{"compound": "InCu2Sn4", "space_group": "R-3m", "system": "lattice fixed to that of AgCu2Sn4", "method": "rVV10", "calculated energy gap [eV]": 0.00}